DFT results

HSE06+D3 predicts that W2Mo2S2Te5Se in Cm has an excess enthalpy over a mechanical mixture of Pm WMoSSe₃ and Pm WMoSTe₃ of 1.501 meV atom⁻¹.